[r2SCAN] marcasite-type FeP2 (Pnnm): mean sound velocity (Debye average) = 6.23 km/s, maximum speed of sound in any direction = 9.73 km/s, minimum sound velocity over all directions = 4.71 km/s, longitudinal acoustic impedance of the polycrystalline aggregate = 46.4 MRayl, Cahill minimum thermal conductivity κ_min at 300 K = 1.48 W/(m·K)
[r2SCAN] SrGeTeO6 (P312): mean sound velocity (Debye average) = 3.56 km/s, maximum speed of sound in any direction = 7.12 km/s, minimum sound velocity over all directions = 2.59 km/s, longitudinal acoustic impedance of the polycrystalline aggregate = 31.3 MRayl, Cahill minimum thermal conductivity κ_min at 300 K = 1.06 W/(m·K)